First-principles data

VCo3 (Pm-3m)
functional: r2SCAN
density of states within about 0.4 eV of the Fermi level: 0.795 states/eV per atom

Mg6SSe5 (C2/m), (010) surface, 11.5 Å film
functional: optB86b-vdW
electron affinity: 3.9 eV

Po4S5O3 (P-43m)
functional: PBEsol
remark: doubtful: the cell and its end members may not have kept one structure
energy of mixing from PoO2 and PoS2 in the Fm-3m structure: 290.9 meV/atom

Y6IrO12 (R-3), neutral O vacancy (next to 4 Y), 38-atom cell, from the pure elements
functional: HSE06
formation energy: 1.7 eV

Ir4Rh5Ni (P4/mmm), (110) face, 7.6 Å film
functional: optPBE-vdW
remark: doubtful: it includes the strain energy of another functional's geometry
surface energy: 2.7 J/m²

Mg2Pd4In3 (P-3m1), (11-20) face, 4.5 Å film
functional: vdW-DF2
remark: doubtful
density of states within about 0.2 eV of the Fermi level: 0.455 states/eV per atom

Cs2SrMnBr6 (P-3m1)
functional: r2SCAN
lattice constant a: 7.831 Å
lattice constant c: 7.256 Å

Sc2S3 (scandium sesquisulfide) (Fddd), (001) face, 16.4 Å film
functional: r2SCAN+D3(BJ)
surface energy: 0.8 J/m²